First-principles data

Q: What does r²SCAN+rVV10 give for tetragonal Cu3 Ge1 Se4 (111) (I-42m, tetragonal)?
A: The surface energy is 0.66 J m-2.

Task: estimate the strained cells' levels (r²SCAN, without spin-orbit coupling) result for monoclinic Li2 Se3 Si1 (Cc, monoclinic).
Answer: deformation potential Ξ of the conduction band 2.3 eV

Task: estimate the r2SCAN result for orthorhombic Cd1 Hf2 N1 (Cmcm, orthorhombic).
Answer: density ρ 12.26 g/cm3, cohesive energy (E_coh) 5.65 eV per atom and density of states at the Fermi level 0.388 per eV per atom

Q: What does r2SCAN give for monoclinic Ca3 Mn1 O4 (C2/m, monoclinic)?
A: The heat of formation is -2.86 eV per atom.

Task: estimate the r2SCAN result for triclinic calcium metagermanate (CaGeO3) (P-1, triclinic).
Answer: density ρ 3.96 g/cm3, energy above the lowest-energy combination of other phases 21 meV per atom and cohesive energy (E_coh) 5.41 eV per atom
When it is measured, the density is 3.75 g/cm³ (wollastonite type).

Q: What does r²SCAN+rVV10 give for orthorhombic Ga1 Ge2 Mg6 (Immm, orthorhombic) (wavelength: 1240, thickness: 10)?
A: The difference in %R between polarizations (λ = 1240 nm) is 33 points.

Task: estimate the r2SCAN result for cubic Al1 Fe2 Mo1 (Fm-3m, cubic).
Answer: compression modulus 158 GPa

Task: estimate the Boltzmann equation in r²SCAN+rVV10 result for rhombohedral Cd1 Ga1 S1 Sb1 (R3m, rhombohedral).
Answer: fractional contribution of intermode tunnelling to κph at T = 300 K from the phonon Boltzmann equation in r2SCAN 0.46 %, anisotropy factor κ_lat(max)/κ_lat(min) at T = 300 K from the BTE with the r2SCAN meta-GGA 1.19, minimum principal component of κph(300 K) from the BTE at the r²SCAN level 10.74 W m-1 K-1, mean relative phonon linewidth at 300 K (BTE, r2SCAN) 0.98 % and Tr(κL)/3 at 300 K from DFT (r2SCAN) and the Boltzmann transport equation 12.07 W m-1 K-1

Task: estimate the r²SCAN+rVV10 result for trigonal iron diindium tetrasulfide (FeIn2S4) (P-3m1, trigonal).
Answer: volume per atom 22.9 Å³/atom

Task: estimate the r2SCAN result for monoclinic Fe1 Sb4 (C2/m, monoclinic).
Answer: volume per atom 26.7 Å³/atom

Q: What does r²SCAN+rVV10 give for orthorhombic As3 S1 Sc4 (Cmmm, orthorhombic)?
A: The theoretical band gap Eg is 0.00 eV.

Q: What does r²SCAN+rVV10 give for bixbyite-type Zr2ON2 (Ibca, orthorhombic)?
A: The volume per atom is 12.9 Å³/atom.